formula & space group & case & theory & remark & result \\
\hline
C on O's site with added H near the interface of amorphous HfO2 on amorphous InGaZn4O7 & - & 0.2 Å into the amorphous HfO2 from interface 1 & r²SCAN & one site in one model; one charge is only metastable; the glass itself may hold the carrier; the passivant doesn't stay bonded at the defect; includes a wider rearrangement of the stack; its depth differs with its charge; the same calculation in HSE06 missed its lab check & +1/-1 trap level above the valence band edge of amorphous InGaZn$_{4}$O$_{7}$ 2.07 eV \\
clean Cu(111) + 13.7 H/nm² & - & recoil ejection of CuH from the surface, outward-normal kick to the whole CuH group incl. shared ligands, 9 Cu-Cu, 2 Cu-H and 2 H-Cu bonds to the surface, Cu 0.79 Å below the highest atom, 0.66 nm² cell, 0 K, single trajectory at 5.716 eV recoil, departing fragment = kicked atoms plus ligands still attached, minus any that broke away & r2SCAN molecular dynamics & - & sphere-projected magnetic moment of the leaving fragment at 132.57 fs 0.24 μB; sphere-projected magnetic moment of the leaving fragment at 180.97 fs 0.32 μB \\
cobalt aluminide & Pm$\bar{3}$m, #221 & [111] tensile test under a steady hydrostatic tensile preload of 2 GPa, otherwise free to deform, stress and strain zeroed after preloading & r²SCAN & run without spin, though a magnetic state lies lower at the highest stress & lateral strain in the [1$\bar{1}$0] direction at 30% elongation -5.2 %; lateral strain in the [1$\bar{1}$0] direction at 32.5% elongation -5.6 % \\
the reaction SiHI3* → SiI3* + H* on Mo/Si-terminated tetragonal MoSi2(110) & - & - & RPBE//rev-vdW-DF2 & not checked against measurements & reaction energy E$_{rxn}$, non-interacting separate adsorbates -0.22 eV \\
Pca2₁ ZrO$_{2}$:N (3.12% anion-site substitution, 1.56% of O sites vacant for charge compensation) & - & epitaxially matched to polar-phase (111) at -2% in-plane biaxial strain, oriented to minimize its own energy, Zr$_{32}$O$_{61}$N$_{2}$ cell & GGA-PBEsol & not checked against measurements & min(a$_{pc}$, b$_{pc}$, c$_{pc}$) 5.032 Å; intermediate axis length of the pseudocubic unit cell 5.058 Å; largest of the three pseudocubic cell lengths 5.207 Å \\
monoclinic zirconia & P2$_{1}$/c, #14 & Nb atom occupying a Zr lattice site, charge 0, spin 1/2, about C1 symmetry, nucleus: Nb with 7 O at 2.00 to 2.27 Å, part of the defect and with the most spin & r2SCAN on HSE06 geometries & not checked against measurements & eQV_zz/h of the ⁹³Nb nucleus 118 MHz \\
vanadium diffusion along the (10$\bar{1}$2)[1$\bar{2}$10] symmetric tilt grain boundary in hexagonal close-packed ruthenium & - & - & GGA-PBEsol & the same calculation in r2SCAN missed its lab check; may depend on the cell's width & change in diffusion activation energy from bulk to boundary (direction of lowest activation energy) -1.17 eV; activation energy of the triple product sδD_gb minus that of bulk diffusion (easiest direction) -1.58 eV \\
(Na, In)-codoped ZnO in the rocksalt structure (4.17% and 4.17% of cation sites, respectively) & - & fully relaxed, single Zn$_{44}$Na$_{2}$In$_{2}$O$_{48}$ SQS & r2SCAN+rVV10 & - & crystal volume per cation-sublattice site 19.61 Å3 \\
polar orthorhombic HfO$_{2}$ (space group Pca2_1) with 3.12% of the cations replaced by Ba and 6.25% by Ta & - & fully relaxed, single Hf$_{29}$Ta$_{2}$BaO$_{64}$ SQS & HSE & not checked against measurements & calculated bandgap energy (counting any defect levels) 5.08 eV \\
Ge(110) surface with each topmost Ge atom bonded to one H atom & - & etch step (*Ge)(*GeH)2Ge• + CHF3(g) → (*Ge)(*GeH)2GeF + CHF2(g) (the dangling bond taking F from CHF3), 1.36 nm² slab model & HSE06-D3(BJ)//r2SCAN+rVV10 & its k-points omit Γ, so the gap may be too wide & vacuum-referenced energy of the slab's lowest unoccupied state after reaction and desorption of any volatile product -2.88 eV \\
4H-silicon carbide & - & As atom occupying a Si lattice site next to a vanadium atom occupying a Si lattice site, at the h site of Si and the k site of Si, spin moment 1 μB in charge state +1 and 2 μB in charge state 0 & HSE & such barriers missed their lab check, and real ones can be far lower & electron capture barrier E$_{b}$ (classical, CCD, initial charge state q = +1) 1.15 eV; Marcus barrier height for electron trapping at the defect with charge +1 1.02 eV; hole capture barrier from Marcus theory (initial charge state 0) 0.89 eV \\
C replacing O, plus added H, near the interface of an amorphous Al$_{2}$O$_{3}$ layer on amorphous In$_{3}$GaZn$_{2}$O$_{8}$ & - & at a depth of 0.3 Å in amorphous Al$_{2}$O$_{3}$ from interface 1 & r²SCAN & one site in one model; a metastable level in HSE06; the glass itself may hold the carrier; includes a wider rearrangement of the stack; its depth differs with its charge; the same calculation in HSE06 missed its lab check & +4/+3 trap level above the valence band edge of amorphous In$_{3}$GaZn$_{2}$O$_{8}$ 0.83 eV \\
amorphous 2:3:1 indium-gallium-zinc oxide & - & Ga atom (neighbours O at 1.81, 1.85, 1.85 and 1.94 Å; nearest metal In at 3.05 Å; 2.7 Å from the defect) at interstitial H (charge +1; as a hydroxyl; nearest metals Ga at 2.5 Å, In at 2.6 Å, Ga at 2.7 Å, In at 2.9 Å and Ga at 2.9 Å) & HSE06 ΔSCF on r2SCAN geometries & not checked against measurements; a learned potential made the glass; without the cell's charged background, about 0.2 eV higher per unit of positive charge & Ga 2p XPS binding energy shift vs. the mean over Ga atoms in the defect-free film 0.13 eV \\
monoclinic HfO2(010) between TiN(001) electrodes with 3.7 more O per nm² & - & Ti atom (bonded to 2 N at 1.86 Å and 2 O at 1.87 Å; 1.8 Å from the defect's centre; 0.9 Å outside the electrode's outer plane) at a Ti vacancy (in the electrode's outer plane) in a stack & LAK ΔSCF on r2SCAN geometries & atoms' shifts narrowly missed their lab check; one small model of the interface; includes a wider rearrangement of the stack; atoms move off their sites & Ti 2p BE shift vs. the same atom without the defect 0.24 eV \\
HBr/AlN(10$\bar{1}$0)-(NH$_{2}$,H) with one NH$_{2}$ on every top Al and one H on every top N & - & coverage 1.08 per nm², reacted: split into Br (unbound) and H (on N), 1 Br-H bond opened & r2SCAN+rVV10 & not checked against measurements; other products may be lower & reactive adsorption energy relative to the gas-phase molecule (negative = exothermic) -1.68 eV \\
(101) face of α-cristobalite (SiO$_{2}$) bearing 4.9 single silanols (≡Si–OH) per square nanometre & - & reaction Ga-O-H* + TiCl4 → Ga-O-TiCl3* + HCl (next cycle's ligand exchange; following O-H* + GaMe3 → O-GaMe2* + CH4 and then O-GaMe2* + H2O → O-GaMe(OH)* + CH4 and then O-GaMe(OH)* + H2O → O-Ga(OH)2* + CH4; the grafted Ga is bonded to one O and one OH of the surface), lateral cell size 1.63 nm² & HSE06-D3(BJ)//r2SCAN+rVV10 & not checked against measurements; the starting surface has a lower form & pre-reaction adsorption energy (negative = energetically favorable) -1.17 eV; final-state energy with the by-product desorbed, referenced to the isolated reactants -0.49 eV; energy of the separated products relative to the separated reactants for the best site identified -0.63 eV; E(adsorbed products before desorption) − E(separated reactants) -0.81 eV; energy change on desorption of the product molecule (adsorbed → gas) 0.33 eV \\